{"compound": "dissociation step *CH3CH → *CH3 + *CH on the (10-15) facet of Ru", "method": "harmonic transition-state theory on rev-vdW-DF2", "remark": "this method missed its lab check on barriers", "log10 of the forward rate constant in s⁻¹ (200 °C)": 4.0, "log10 of the forward rate constant in s⁻¹ (300 °C)": 5.5, "log10 of the forward rate constant in s⁻¹ (400 °C)": 6.6, "log10 of the backward rate constant in s⁻¹ (300 °C, per site at unit coverages)": -0.9}
{"compound": "elementary step MoCl4* → MoCl3* + Cl* on H-covered Mo(110) with 10.7 preadsorbed H atoms per nm²", "system": "A = 1.12 nm²", "method": "harmonic transition-state theory on RPBE//rev-vdW-DF2", "remark": "it may split as it lands; may be too fast, as any rise to the separated fragments isn't counted", "log10 of the forward rate constant in s⁻¹ (200 °C)": 9.9, "log10 of the forward rate constant in s⁻¹ (300 °C)": 10.4, "log10 of the forward rate constant in s⁻¹ (400 °C)": 10.7}